Calculated properties

With optB88-vdW//rev-vdW-DF2, we obtain for the reaction Pt(CH3)3(Cp)* → Pt(cyclo[CCHCHCHCH])(CH3)3* + H* on Si-terminated PtSi(011) (axes b < a < c) precovered with 17.7 Pt per nm² (1.58 nm² cell) (remark: the same calculation in rev-vdW-DF2 missed its lab check on clean surfaces' barriers; the surface itself rearranges; the clean surface was searched harder than the layer; it binds differently on the clean surface) a change in transition-state energy from the clean surface, with both energies relative to the gas of -0.83 eV. With HSE06 ΔSCF on r2SCAN+rVV10 geometries, we obtain for a surface Hf atom (bonded to 6 O; 0.9 Å below the adsorbate-free surface's top heavy atom) beside intact adsorbed SiF4 on bare monoclinic HfO2(001) (coverage 0.95 per nm²) (remark: its lab check passed, but had no case like this; the surface is metastable, as it has a lower form; its calibration, in a metal, may not carry over; at best metastable, as a reacted form is lower; a bond of the surface opens; less sure for a transition metal in a compound) a binding energy E_b of the hafnium 4f7/2 level with respect to the vacuum level of the surface without adsorbates (calibrated to one measured line) of 22.24 eV. With r2SCAN ΔSCF on HSE06 geometries, we obtain for a C atom (bonded to 1 H at 1.11 Å and 3 Si at 1.86 to 1.90 Å; bonded to the added H; 1.1 Å into the 4H-SiC from the interface at the C face (000-1) of 4H-SiC) at interstitial H (charge 0; spin moment 1 μB; 2.1 Å into the 4H-SiC from the interface at the C face (000-1) of 4H-SiC) in a stack of 4H-SiC with a nitrided SiO2 dielectric on its polar faces (remark: atoms' shifts narrowly missed their lab check; one small model of the interface; the mean of any spin-split line) a C 1s core-level shift (CLS) referenced to the same atom in the defect-free cell of -2.02 eV. Calculations on the gas-phase transition state en route from OsO4 and HBr to the addition product OsO3(OH)Br (singlet path) with ωB97X-D3(BJ) yield a d(H–Br) of the breaking bond of 1.73 angstrom, a Mayer bond order for the H-Br bond being cleaved of 0.49, a d(Os–Br) of the forming bond of 2.94 angstrom, a MBO of the forming Os–Br bond of 0.43, a d(H–O) of the forming bond of 1.18 angstrom and a MBO of the forming H–O bond of 0.48. With r2SCAN+rVV10, we obtain for a free-standing (110) film of 4 cation layers cut from α-PbO2-type (Pbcn) TiO2 (indexed on a 4.5 × 5.5 × 4.9 Å cell, with 3 H2O taken up on each face per 35 Å² cell) (remark: not checked against measurements; these methods wrongly put other TiO2 phases below rutile) a formation energy from bulk rutile (P42/mnm) and free H2O molecules at 0 K of -118.0 meV per cation and an E_bulk(parent crystal) − E_bulk(rutile, P42/mnm) of -26.6 meV per cation. Calculations on B_Al-Ca_Al in 2H-aluminium nitride (charge +1, spin 1, about C1 symmetry, nucleus: N with 3 Al at 1.88 to 1.95 Å and 1 Ca at 2.92 Å, with the most spin) with DFT-HSE06 yield a ¹⁴N Fermi contact hyperfine constant of 13.2 MHz, a nitrogen-14 anisotropic hyperfine parameter (A∥ − a)/2 of 18.3 MHz, a ¹⁴N nuclear quadrupole coupling constant of 5.46 MHz, an electric field gradient asymmetry parameter of 0.09, a net unpaired spin inside the atomic Voronoi polyhedron of 0.825 electrons and a s-orbital spin population in the atom's PAW sphere of 0.020 electrons. With DFT-r2SCAN, we obtain for Cl_O-H_i in cuprite red copper oxide (charge -2) a Cu Bader charge (one atom, 1.1 Å from the defect center) of 0.53 e, a Cu Bader charge (one atom, 1.5 Å from the defect center) of 0.46 e, an O Bader charge (one atom, 2.2 Å from the defect center) of -1.12 e, a Cu QTAIM charge (single atom, 2.8 Å from the defect centre, lower-valued of 2 site types there) of 0.29 e, a Bader charge on a single Cu atom at 2.8 Å from the defect centre, the higher of 2 distinct values there of 0.58 e and a Cu QTAIM charge (single atom, 2.9 Å from the defect centre, lower-valued of 2 site types there) of 0.29 e. With LAK on r2SCAN geometries, we obtain for α-Ga2O3:In (R-3c) with In_Ga on 3.12% of Ga sites, 1.3×10²¹ cm⁻³ (periodic array of neutral dopants, at the undoped r2SCAN lattice, no spin-orbit coupling) (remark: not checked against measurements) a VBM energy of the doped crystal relative to the pristine VBM, after alignment at the host cores of -0.003 eV, a valence-band-edge spectral weight after doping of 98 %, a VBM weight on In of 1.9 %, a dopant-induced CB edge shift (host-core reference) of 0.009 eV, a band-unfolding weight of the CBM state of 100 % and a percentage contribution of indium to the conduction band minimum (CBM) of 2.8 %. Calculations on thermal ALD of TiSi2 on Si/Ti-terminated C54-TiSi2(131) (axes a < b < c) from TiCpCl3, then SiHCl3, then H2 (doses: 10 Pa for 2 s then 100 Pa for 10 s then 100 Pa for 10 s, with 5 s purges) with a mean-field microkinetic model on rev-vdW-DF2 (worse than guessing on published processes) (remark: this model missed its lab check; the model has no sink for the precursor's carbon, so any that stays limits growth; some by-products' volatility is assumed; no growth of TiSi2, with solid C favoured; that may be false, as this functional puts deposition too far uphill) yield a net growth per cycle of silicon at a deposition temperature of 300 °C of 0.00 atoms/nm² and a net growth per cycle of titanium at a deposition temperature of 300 °C of 0.00 atoms/nm². Calculations on a Zr atom (in Br3Zr; bonded to 3 Br, and to 3 O of the surface) of the adsorbed product of the step O-H* + ZrBr4 → O-ZrBr3* + HBr on hydroxylated m-ZrO2(-111) slab with 4.5 bridge-bonded OH per nm² of surface (coverage 0.75 per nm²) with PBEsol ΔSCF on r2SCAN+rVV10 geometries (remark: its lab check passed, but had no case like this; its calibration, in a metal, may not carry over; the product may have lower forms; less sure for a transition metal in a compound) yield a binding energy E_b of the zirconium 3d5/2 level with respect to the vacuum level of the surface without adsorbates (calibrated to one measured line) of 186.06 eV. With DFT-HSE06, we obtain for the point defect Ni_i in alpha-niobium(IV) oxide (I4_1/a) (remark: this charge state isn't settled) a d_min(Ni–O), q = +6 of 1.81 angstrom, a d_min(Ni–O), q = +2 of 1.94 angstrom and a d_min(Ni–O), q = 0 of 1.91 angstrom. Calculations on monoclinic Ni3Sn4 intermetallic (C2/m) ((110) top surface, current along [001], single crystal with fully diffuse surfaces) with r2SCAN + a Boltzmann size-effect model (remark: not checked against measurements; its bulk resistivity comes from a calculation that missed its lab check) yield a 295 K resistivity of a 5 nm-thick film of 24.7 uOhm cm, a 295 K resistivity of a 10 nm-thick film of 19.9 uOhm cm and a 295 K resistivity of a 20 nm-thick film of 17.1 uOhm cm. With BEEF-vdW on rev-vdW-DF2 geometries, we obtain for an ordered monolayer of the aminosilane C6H17NSi (O-H* + R-SiMe2(NMe2) → O-SiMe2R* + HNMe2, R = ethyl) on 4H-SiC(0001), with one OH on each top Si atom (2.04 molecules per nm², 1 per cell) (remark: not checked against measurements; on the hexagonally stacked one of this polytype's two terraces) a per-molecule reaction energy ΔE_r (from the uncoated surface and gaseous reactant, ΔE_r < 0 favorable) of -0.30 eV. With DFT-r2SCAN, we obtain for a free-standing 1.14 nm thick (10-10) film of trigonal Cu2Al3 intermetallic (P-3m1) (10 atomic layers, both faces Al-terminated, 300 K, current along [1-210], by projection on atomic spheres) a G_layer/G_total (ballistic, layer 1 from the top, Al) of 7.6 %, a G_layer/G_total (ballistic, layer 2 from the top, Al/Cu) of 15.0 %, a G_layer/G_total (ballistic, layer 3 from the top, Al/Cu) of 12.7 %, a G_layer/G_total (ballistic, layer 4 from the top, Al) of 3.6 % and a G_layer/G_total (ballistic, layer 5 from the top, Al/Cu) of 11.1 %. Calculations on an O atom (bonded to 1 In, 1 Ga and 1 Zn; to 2 In, 1 Ga and 1 Zn without the defect; 2.43 Å from the defect) at an O vacancy with one H 3.1 Å away (charge -1; as H on metal; the missing O was bonded to 1 In, 1 Ga and 2 Zn; the metals nearest to the vacant site are In at 1.7 Å, In at 2.1 Å, Zn at 2.2 Å, Ga at 2.7 Å and Zn at 3.2 Å) in non-crystalline In–Ga–Zn oxide with [In]:[Ga]:[Zn] = 1:1:2 with LAK on r2SCAN geometries (remark: such values missed their lab check; a learned potential made the glass; metals trap two of the electrons, and in HSE06 such forms are almost never as stable as charge +1; includes a lasting rearrangement of the glass) yield a ¹⁷O QCC (C_Q) of 4.30 MHz. With r2SCAN molecular dynamics, we obtain for one impact of a neutral 5 eV Cl atom on pristine TiN(100) (incident along the normal, aimed at a point 0.1 Å from the highest Ti atom, on a line that passes 0.10 Å from Ti 0.2 Å below the top and 0.10 Å from N 2.2 Å below the top, slab at 0 K, depths below the host's highest atom, negative above it) (remark: the total energy wasn't well conserved; one trajectory, not a mean) a potential energy change at 1.3 fs of -2.80 eV, a potential energy change at 10.8 fs of -3.52 eV, a potential energy change at 20 fs of -3.64 eV, a potential energy change at 31.2 fs of 3.21 eV, a potential energy change at 39.2 fs of -1.14 eV and a potential energy change at 57 fs of 1.64 eV.